Calculated properties

At the transition-state theory on rev-vdW-DF2//r²SCAN+rVV10 level, bis(acetylacetonato)dicarbonylruthenium adsorbed on amorphous WO$_3$ with an OH density of 4.1 nm⁻², as a model of native W oxide (A = 1.46 nm² per cell) (remark: not checked against measurements; one patch of a glass that a learned potential made) shows a Arrhenius activation energy of molecular desorption (250 °C) of 0.96 eV, a log10 of the rate constant of molecular desorption in s⁻¹ (150 °C) of 8.9, a log10 of the rate constant of molecular desorption in s⁻¹ (250 °C) of 11.1 and a log10 of the rate constant of molecular desorption in s⁻¹ (350 °C) of 12.6.
At the rev-vdW-DF2//r²SCAN+rVV10 level, the reaction PH3(g) → PH2* + H* (dissociative adsorption) at two bonded surface atoms (bare Ge and bare Ge) on H-covered Ge(110) surface, apart from the reacting sites (A = 1.36 nm² per surface cell) (remark: r2SCAN+rVV10 missed its lab check on barriers) shows an activation barrier (from the adsorbed state) of 0.88 eV, a transition-state energy (relative to the separated reactants) of 0.20 eV and a reverse barrier of 1.43 eV.
According to r2SCAN, a Zn atom (bonded to 4 O; 3.81 Å from the defect) at an O vacancy holding one H (charge +1; as H on metal; the missing O was bonded to 4 Zn; nearest metals Zn at 1.8 Å, Zn at 1.9 Å, Zn at 1.9 Å, Zn at 2.7 Å and Ga at 3.8 Å) in amorphous Ga-Zn oxide (Ga:Zn = 1:5) (remark: not checked against measurements; a learned potential made the glass; without the cell's charged background, about 0.2 eV higher per unit of positive charge; with the core hole its sign may differ) has an initial-state Zn 1s binding-energy shift (relative to its element's mean in the defect-free film) of 0.31 eV and an initial-state Zn 1s binding-energy shift (relative to the same atom without the defect) of 0.03 eV.
According to RPBE//r²SCAN+rVV10, the removal of one surface atom as H2O(g) on restructured a-SiO$_2$ terminated by free OH after adsorption of 0.7 HF molecules per nm² (surface area of 1.45 nm² per cell) (remark: not checked against measurements; a rebuilt layer, which a real surface needn't reach; an upper bound; one patch of a glass that a learned potential made) has a removal energy (at the easiest site found, with any ligands taken from the surface) of 1.31 eV.
At the r²SCAN on r²SCAN+rVV10 geometries level, a surface Rh atom (bonded to 9 Rh, and to O of the adsorbate; 0.1 Å above the adsorbate-free surface's top heavy atom; one of 6 alike) beside reacted O3 (split into O (on Rh) and O2 (on Rh)) on adsorbate-free Rh(111) (adsorbed at an areal density of 1.01/nm²) (remark: other products may be lower) shows a Bader charge of Rh (ground state) of 0.16 e, a Bader charge of Rh (with the core hole, counting its charge) of 0.03 e and a range of the initial-state Rh 3d5/2 shifts over the like atoms (highest less lowest) of 0.30 eV.
At the r²SCAN+rVV10 level, the band of the O-H stretch of OH bonded to Hf (one mode per cell) at the reacting site before the step O-H* + ZnEt2 → O-ZnEt* + C2H6 on hydroxylated monoclinic HfO2(-111), with 2.3 terminal OH and 2.3 bridging OH per nm² (1.3 nm² cell) shows a mean length of the stretching bonds of 0.961 Å and a Cartesian force constant between the bond's two atoms (along the bond) of 49.7 eV/Å².
According to PBEsol on r²SCAN geometries, the model's 3 Hf atoms bonded to seven O and one N in the amorphous HfO2 in a stack of TiN(001)/a-HfO$_2$/TiN(001) stack (remark: atoms' shifts narrowly missed their lab check; one small model of the interface; the stack has a lower, rebuilt form; the shift's zero is unsure by a few tenths of an eV; the frozen core made Hf's shifts 21% too large in test molecules) has a mean initial-state Hf 4f binding-energy shift (relative to the mean line 3 to 5.5 Å from the metal in the amorphous HfO2) of 0.09 eV, a lowest initial-state Hf 4f binding-energy shift (relative to the mean line 3 to 5.5 Å from the metal in the amorphous HfO2) of -0.08 eV and a highest initial-state Hf 4f binding-energy shift (relative to the mean line 3 to 5.5 Å from the metal in the amorphous HfO2) of 0.38 eV.
At the r²SCAN ΔSCF level, a hydroxyl's O at an O vacancy holding two H (charge +2) in amorphous In-Ga-Zn oxide (In:Ga:Zn = 1:1:2) (remark: a learned potential made the glass; some sites include a lasting rearrangement of the glass) shows a scatter (1σ) of the core-level O 1s binding-energy shift (over 5 sites) of 0.30 eV.